Within r2SCAN+rVV10, FeAsTe (P21/c) is found to have a heat of formation of -0.15 eV per atom.
Within r2SCAN, Sr5MgSeS5 (Cm) is found to have a heat of formation of -2.27 eV per atom.
Within r2SCAN, Nb2WRuC4 (P3m1) is found to have a heat of formation of -0.05 eV per atom.
intermetallic HfTiMnRu (P4mm) was studied in PET-OMat-S (machine-learned potential), where its heat of formation equals -0.49 eV per atom.
intermetallic VNi2Zn (P4/mmm) was studied in vdW-DF-cx (remark: doubtful: it includes the strain energy of another functional's geometry), where its heat of formation equals -0.28 eV per atom.
Within rVV10, Ti2Ag2Cu2InAl (P-4m2) is found to have a heat of formation of -0.06 eV per atom.
Within LDA, intermetallic Ni2CuZn4 (I4/mmm) is found to have a heat of formation of -0.16 eV per atom.
Ga5Al2As4Sb3 (R3m) was studied in SevenNet-l3i5 (machine-learned potential), where its heat of formation equals -0.26 eV per atom.
Within rSCAN, intermetallic Sr2AgCu (R3m) (remark: doubtful: it includes the strain energy of another functional's geometry) is found to have a heat of formation of -0.14 eV per atom.
CaCu2As2 (I4/mmm) was studied in PBEsol, where its heat of formation equals -0.50 eV per atom.
Within PBEsol, the strontium hafnium nickel arsenide SrHfNiAs2 (I-4m2) is found to have a heat of formation of -0.88 eV per atom.
Sb3Al2P3As2 (Imm2) was studied in PBEsol, where its heat of formation equals 0.05 eV per atom.
Within rMS-RPBEl, the francium lithium sulfide FrLiS (Cmcm) is found to have a heat of formation of -1.02 eV per atom.
Within LDA, Cs5NaH4F2 (Cmmm) is found to have a heat of formation of -1.25 eV per atom.
Within OFR2, CaAlAs (I4/mmm) is found to have a heat of formation of -0.66 eV per atom.
intermetallic RhPt4Al5 (P4/mmm) was studied in LAK, where its heat of formation equals -0.97 eV per atom.